MgCu2SiSe4 in Pmn21 (+2.4% uniaxial strain along [010]) was studied in HISS+SOC, where its computed VBM–CBM gap equals 2.54 eV.

H2P2ZrO6 in P-3m1 was studied in OFR2, where its computed VBM–CBM gap equals 4.38 eV.

Within SCAN, rhombohedral ScInO3 (scandium indium oxide) in No. 148 is found to have a computed VBM–CBM gap of 3.83 eV.

trigonal YScAlN3 (yttrium scandium aluminum nitride) in No. 156 was studied in HSE06, where its computed VBM–CBM gap equals 1.25 eV.

Within MS-B86bl, monoclinic Y-Lu-Co compound YLuCo2 in No. 6 is found to have a computed VBM–CBM gap of 0.00 eV.

Within HSE06, monoclinic Mo4SeTe7 in No. 8 is found to have a computed VBM–CBM gap of 1.14 eV.

Within DD-r2SCANH, wurtzite zinc monoxide ((10-10) biaxial strain, ε = -0.8%) is found to have a computed VBM–CBM gap of 2.82 eV. When unstrained ZnO (P63mc) is measured, the band gap is 3.4 eV (0 K).

Within AM05, rhombohedral InGa4P2As3 in No. 160 is found to have a computed VBM–CBM gap of 0.56 eV.

rhombohedral Sr4Te3 (strontium telluride) in No. 166 (pressurized to 1.5 GPa) was studied in HSE06, where its computed VBM–CBM gap equals 0.00 eV.

Within HISS, hexagonal Sc4InC2S in No. 187 is found to have a computed VBM–CBM gap of 0.00 eV.

Within LDA, hexagonal Pt-Au-Ag compound PtAuAg2 in No. 187 is found to have a computed VBM–CBM gap of 0.00 eV.

orthorhombic Mg-Ni-Ga compound Mg2NiGa3 in No. 25 (in the unit cell of Mg2PdGa3) was studied in WC, where its computed VBM–CBM gap equals 0.00 eV.

Cd2SrO3 in P-3m1 was studied in PBEsol, where its computed VBM–CBM gap equals 0.84 eV.

tetragonal BeMgZn2S4 (beryllium magnesium zinc sulfide) in No. 111 ((100) biaxial strain, ε = -1%) was studied in HSE06, where its computed VBM–CBM gap equals 4.14 eV.

Within PBEsol, orthorhombic Ti-Fe compound Ti3Fe in No. 71 is found to have a computed VBM–CBM gap of 0.00 eV.

Within rev-vdW-DF2, rhombohedral ScTl2InCl6 (scandium thallium indium chloride) in No. 146 (ε = +3% along [1-100], all other strain components zero) is found to have a computed VBM–CBM gap of 2.75 eV.